- GaNb4C2Sb (P-6m2, no. 187): DFT (r2SCAN) EFG tensor eigenvalue Vzz for Ga -13.6 ×10²¹ V/m², EFG asymmetry parameter η at the Ga site 0.00, magnitude of CQ(Ga) 56.1 MHz, highest Ga NQR frequency 28.1 MHz, EFG tensor eigenvalue Vzz for C 0.08 ×10²¹ V/m², EFG asymmetry parameter η at the C site 0.00